{"compound": "cobalt platinum selenide (CoPtSe₄)", "space_group": "P2/m", "system": "two-dimensional crystal, 2 ML", "method": "LDA (VWN)", "density of states N(E) averaged over approximately E_F ± 0.2 eV [states/eV per atom]": 0.689}